Crystal & Space group & Case & Functional & Remark & Result \\
\hline
Si at the Σ3(112)[1$\bar{1}$0] symmetric tilt GB in fcc Ir & - & substitutional at Ir site, 2.76 solute atoms/nm² & LAK + Landauer transport & the same calculation in r2SCAN missed its lab check on pure metals' clean boundaries; may not be converged & specific resistance added to the clean boundary's 0.144 fΩ m²; specific resistance 0.747 fΩ m²; mean electron reflection probability 59.5 %; Landauer conductance per area 0.7969 ×10¹⁵ S/m² \\
the reaction IrHF5* → IrF5* + H* on Al/Ir-terminated IrAl(110) & - & - & r2SCAN+rVV10//rev-vdW-DF2 & this method puts whole depositions too far uphill & reaction energy (each species adsorbed separately) -0.99 eV \\
amorphous ternary oxide containing indium and gallium in a mole ratio of 3 to 1 & - & In atom (bonded to 5 O; 3.49 Å from the defect) at an O vacancy (charge 0; the missing O was bonded to 1 In and 2 Ga; nearest metals Ga at 1.6 Å, Ga at 1.9 Å, In at 2.0 Å, Ga at 3.2 Å and In at 3.2 Å) & r2SCAN meta-GGA & such values missed their lab check, which had only other elements; a learned potential made the glass & quadrupole coupling C_Q of ¹¹⁵In 242 MHz; field-gradient asymmetry η 0.61 \\
gas-phase dissociative ionization e⁻ + Ge(OEt)2 → Ge(OEt)⁺ + OEt + 2 e⁻ & - & - & PBE0-D3(BJ)//ωB97X-D3(BJ) & not checked against measurements; a structure keeps a stray imaginary mode & thermochemical threshold energy at 0 K 10.16 eV \\
BHF$_{2}$(a) → BHF(a) + F(a) on the Ru(0001) facet & - & - & harmonic transition-state theory on RPBE//rev-vdW-DF2 & a reactant or product has no intact minimum & log10 of the forward rate constant in s⁻¹ (200 °C) 5.1; log10 of the forward rate constant in s⁻¹ (300 °C) 6.4; log10 of the forward rate constant in s⁻¹ (400 °C) 7.3; log10 of the reaction probability per collision from the gas (300 °C) -6.2 \\
As dangling bond with mixed Al/Ga/In back bonds (one of each) near the As-terminated In$_{0.5}$Ga$_{0.5}$As(001)/Al$_{2}$O$_{3}$ interface & - & 1.1 Å into the In0.5Ga0.5As from interface 1, the upper As-terminated (001) face of In0.5Ga0.5As against Al2O3, total charge 0, reaction: As• + H2 → As-H + H & HSE06 hybrid DFT & one path at one site in one model; the released atom ends up bonded, not free; more than one step, with one saddle converged; not checked against measurements & energy of the transition state relative to the neutral dangling bond alone and H2 in the gas 1.16 eV \\
trifluoroacetylacetone (enol) adsorbed on bare Co(0001) & - & undissociated, 1.19 molecules/nm² & vdW-DF2 & the same calculation in r2SCAN+rVV10 missed its lab check & adsorption energy (negative if bound) -0.20 eV \\
SiF$_{3}$I on Ru/Si-terminated RuSi(110) (CsCl prototype) & - & - & rev-vdW-DF2 & this method missed its lab check & adsorption energy (negative if bound) -0.52 eV; formation energy (against HF(g), SiH4(g), HI(g) and H2(g)) -4.95 eV \\
isolated K⁰–Bi⁰ atom pair & - & lowest potential curve found, separated-atom asymptote set to zero & scalar-relativistic Hartree-Fock & not checked against measurements; lacks spin-orbit coupling, which matters here & interaction energy (3 Å apart) 0.157 eV \\
Ta2Si & I4/mcm & jump of one host Ta atom into a neighboring Ta vacancy, 2.94 Å jump with fractional vector -0.17, 0.17, 0.5 & r2SCAN meta-GGA & not checked against measurements & energy barrier 3.06 eV \\
amorphous GaF$_{3}$ model & - & reaction Ga* + 3 F* + 2 Al(CH3)3(g) → Ga vacancy + GaF(CH3)2(g) + 2 AlF(CH3)2(g) at a top Ga atom (originally bonded to 5 F), 1.39 nm² supercell & r2SCAN+rVV10 & this method missed its lab check on which materials etch; one site of one small amorphous model & overall reaction energy per atom removed 0.39 eV \\
P occupying an interfacial Si site in the coincidence-matched Si-terminated CoSi$_{2}$(111)/Ta-terminated WC-type TaN(0001) heterostructure & - & 0.86 nm² of interface per solute atom, surface cell ratio 7:12, relative rotation 10.9°, residual TaN strain -2.2% / -2.2% & DFT (PBEsol) & the same calculation in r2SCAN missed its lab check; an idealized interface, with no sites tried inside the TaN; the conductor would break within itself first & Rice-Wang change in the work of separation per solute atom (negative if embrittling) (solute on the CoSi2 fracture surface) -0.23 eV \\
Al-Nb co-doped m-HfO$_{2}$ (P21/c), 6.25 cat% Al and 6.25 cat% Nb & - & zero stress, one Hf$_{28}$Al$_{2}$Nb$_{2}$O$_{64}$ special quasirandom structure (SQS) & r2SCAN meta-GGA & not checked against measurements & mean optical permittivity 4.60 \\
alpha-quartz SiO$_{2}$ & - & Al-Al pair (Al$_{Si}$–Al$_{Si}$), charge -1, spin 1/2, about C1 symmetry, nucleus: O with 1 Si at 1.58 Å and 1 Al at 1.70 Å, 2.73 Å from the atom with the most spin & DD-PBE0 on HSE06 geometries & - & isotropic ¹⁷O hyperfine coupling a -3.94 MHz; axial ¹⁷O hyperfine coupling b (A∥ = a + 2b) -5.68 MHz; quadrupole coupling eQVzz/h of ¹⁷O -3.81 MHz; net spin on the atom (in its Voronoi cell) 0.028 electrons \\
cation–anion codoped Pca2₁ HfO$_{2}$ (Al on 3.12% of cation sites, F on 1.56% of anion sites) & - & σ = 0, Hf$_{31}$AlO$_{63}$F SQS (one configuration), homogeneous P reversal through Pbcm, O anions traversing the metal planes & r2SCAN+rVV10 & - & volume per cation site (at the transition state) 32.17 Å³; calculated band gap (at the transition state) 4.87 eV \\
alpha-Al$_{2}$O$_{3}$ & R$\bar{3}$c, #167 & Pd-on-Al substitution, M$_{tot}$ = 0 μ_B at q = +1, M$_{tot}$ = 1 μ_B at q = 0 & DD-r2SCAN & such values missed their lab check & relaxation energy (charge +1, from the geometry of charge 0) 1.40 eV; Huang Rhys factor (charge +1, from the geometry of charge 0) 18; effective phonon energy (charge +1, along the +1/0 configuration coordinate) 69 meV; relaxation energy (charge 0, from the geometry of charge +1) 1.51 eV; Huang Rhys factor (charge 0, from the geometry of charge +1) 20; effective phonon energy (charge 0, along the +1/0 configuration coordinate) 67 meV \\
SiCl$_{2}$F$_{2}$_ads → SiClF$_{2}$_ads + Cl_ads on silicon-terminated tetragonal WSi$_{2}$(112) & - & - & harmonic transition-state theory on r2SCAN+rVV10//rev-vdW-DF2 & the same calculation in rev-vdW-DF2 missed its lab check on barriers; the saddle is mainly another motion than the bond's breaking & log10 of the forward rate constant in s⁻¹ (200 °C) 7.1; log10 of the forward rate constant in s⁻¹ (300 °C) 8.0; log10 of the forward rate constant in s⁻¹ (400 °C) 8.6; log10 of the backward rate constant in s⁻¹ (300 °C, per site at unit coverages) -4.6; log10 of the reaction probability per collision from the gas (300 °C) -5.5 \\
sinoite (Si$_{2}$N$_{2}$O) & - & B-on-Si substitution, lowest-energy structure taken separately for each charge & DD-r2SCAN & the supercell may bias an open shell's anisotropy; not checked against measurements & slope of the formation energy with tensile biaxial strain in the (001) plane (charge 0) 149 meV/%; slope of the formation energy with tensile strain under uniaxial stress along [100] (charge 0) 63 meV/% \\
HF adsorbed on bare Si(111), with adatoms and rest atoms (2×2) & - & coverage 0.65 per nm², intact & rev-vdW-DF2//r2SCAN+rVV10 & the same calculation in r2SCAN+rVV10 missed its lab check; at best metastable, as a reacted form is lower in r2SCAN+rVV10 & adsorption energy (negative if bound) -0.37 eV \\
α-In$_{2}$Se$_{3}$-structured bilayer In$_{2}$S$_{3}$ with cation coordination 4-6-6-4 and site sequence AbBcA BaCcB from bottom to top & - & anions in capital letters, lowest plane first, gate-doped equally from both sides, carrier distribution at 300 K, atoms not allowed to move & r2SCAN+rVV10 & not checked against measurements; rough if the carriers fill a light pocket & Fermi level minus the valence band maximum with 3×10¹³ holes per cm² 41 meV; Fermi level minus the valence band maximum with 1×10¹³ holes per cm² 71 meV; Fermi level minus the valence band maximum with 0.3×10¹³ holes per cm² 103 meV; Fermi level minus the conduction band minimum with 0.3×10¹³ electrons per cm² 27 meV; Fermi level minus the conduction band minimum with 1×10¹³ electrons per cm² 92 meV; Fermi level minus the conduction band minimum with 3×10¹³ electrons per cm² 248 meV \\
amorphous oxide with a metal composition of In:Ga:Zn = 1:1:4 & - & Zn atom (bonded to 4 O; 3.35 Å from the defect) at an O vacancy holding one H (charge +1; as H on metal; the missing O was bonded to 1 In, 1 Ga and 1 Zn; nearest metals In at 1.8 Å, Zn at 2.5 Å, Ga at 2.6 Å, In at 3.2 Å and Zn at 3.4 Å) & r2SCAN meta-GGA & such values missed their lab check; a learned potential made the glass; the sign means little, as η is near 1 & quadrupole coupling C_Q of ⁶⁷Zn -16.5 MHz; field-gradient asymmetry η 0.93 \\
cleavage of the Si–N bond of the silicon nitride cluster model Si(NH$_{2}$)$_{2}$F-NHSiH$_{3}$ by HF in aqueous solution & - & 6 additional explicit H₂O, etchant at 1 mol L⁻¹, associative reaction path & PBE0-D3(BJ)/SMD//B3LYP-D4 & this method missed its lab check; in ωB97M-V/SMD it lies below a neighboring minimum, so is no barrier from that side & Gibbs energy of the third transition state relative to the separated reactants (H transfer, 25 °C) -1.9 kJ/mol; Gibbs energy of the fourth transition state relative to the separated reactants (2 H transfers, 25 °C) -24.8 kJ/mol \\
oxygen vacancy in amorphous In–Zn–O (In:Zn = 1:2) & - & 156-atom supercell, sample 2 & DD-PBE0 + transition-state theory with r2SCAN prefactors & a learned potential made the glass; not checked against measurements; corrected for the glass's own relaxation & log10 of the defect's diffusivity in cm²/s (at 300 °C, Fermi level at the conduction band minimum, with trapping at charge 0) -10.7; log10 of the defect's diffusivity in cm²/s (at 400 °C, Fermi level at the conduction band minimum, with trapping at charge 0) -9.2 \\
InGaZnO$_{4}$ with an amorphous structure & - & Ga atom (bonded to 4 O; 3.73 Å from the defect) at an O vacancy holding one H (charge +1; as H on metal; the missing O was bonded to 2 In, 1 Ga and 1 Zn; nearest metals Ga at 1.7 Å, In at 2.4 Å, Zn at 2.6 Å, In at 2.8 Å and Zn at 3.2 Å) & LAK on r2SCAN geometries & such values missed their lab check; a learned potential made the glass & quadrupole coupling C_Q of ⁷¹Ga 23.7 MHz \\